Calculated properties

r²SCAN gives rhombohedral Re2 Tc1 in R-3m a shear modulus G of 165 GPa and a modulus of elasticity of 432 GPa. r²SCAN predicts that tetragonal Mo8 Ta1 in I4/mmm has a shear modulus G of 124 GPa and a modulus of elasticity of 322 GPa.